Computed values

monoclinic HfO2(-111) hydroxylated to 2.3 bridged and 2.3 terminal OH groups/nm², N atom (bonded to 3 C, and to Hf of the surface) of intact adsorbed NMe3, surface coverage 0.76 nm⁻² by PBEsol ΔSCF on r2SCAN+rVV10 geometries (remark: not checked against measurements) -> core-level N 1s binding-energy shift (relative to N bonded to 3 C in gaseous NMe3) 0.01 eV
TiSi2 [Fddd], free-standing 0.58 nm diameter [100] nanowire, with a the shortest axis and c the longest, 9 atoms per repeat, as Ti3Si6 by r2SCAN meta-GGA (remark: not checked against measurements; partly reconstructed from the ideal cut; magnetic here, unlike the bulk, perhaps spuriously) -> excess energy over the bulk crystal (0 K) 1.116 eV/atom, excess energy per nominal surface area (0 K) 1.85 J/m²
the reaction WOCl3* → WOCl2* + Cl* on Si-terminated tetragonal WSi2(112) by harmonic transition-state theory on rev-vdW-DF2 (remark: this method missed its lab check on barriers) -> log10 of the backward rate constant in s⁻¹ (300 °C, per site at unit coverages) 4.6
single tungsten adatom at an A-type step, with its square microfacet, on Ru(0001) by GGA-PBEsol (remark: the same calculation in r2SCAN+rVV10 missed its lab check on barriers; the adatom is metastable, as it's lower once it enters or rearranges the surface) -> hopping barrier on the upper terrace 0.619 eV, hopping barrier along the step's foot 1.245 eV, barrier for descending the step by a hop, from its upper edge 1.401 eV, Ehrlich-Schwoebel barrier by a hop (descent saddle less terrace saddle) 1.034 eV, barrier for descending the step by exchange, from its upper edge 0.394 eV, Ehrlich-Schwoebel barrier by exchange (descent saddle less terrace saddle) 0.026 eV
coherently strained GaP on (001) silicon, model's 8 Ga atoms bonded to two P and two Si in the GaP in a stack by PBEsol on HSE06 geometries (remark: atoms' shifts narrowly missed their lab check; one small model of the interface) -> mean initial-state Ga 2p binding-energy shift (relative to the mean line inside the GaP) -0.43 eV, lowest initial-state Ga 2p binding-energy shift (relative to the mean line inside the GaP) -0.45 eV, highest initial-state Ga 2p binding-energy shift (relative to the mean line inside the GaP) -0.41 eV
gas-phase reaction InCp + HF → InF + CpH by r2SCAN-D4//PBE0-D3(BJ) (remark: not checked against measurements) -> reaction enthalpy at 298 K 11.0 kJ/mol
HfO2, tetragonal, S.G. P42/nmc, cation sites 6.25% Al and 6.25% V, cell and ions relaxed to zero stress, single Hf28Al2V2O64 SQS cell by r2SCAN+rVV10 (remark: not checked against measurements; the tetragonal cell is distorted, and is tetragonal only on average) -> mean optical permittivity 4.76
(Al, Nb):Hf0.5Zr0.5O2, antipolar orthorhombic Pbca, Al/(all cations) = 12.5%, Nb/(all cations) = 12.5%, cell and ions relaxed to zero stress, single Hf12Zr12Al4Nb4O64 SQS cell by HSE06 on r2SCAN+rVV10 geometries (remark: not checked against measurements) -> energy relative to the polar Pca21 phase 41.9 meV per formula unit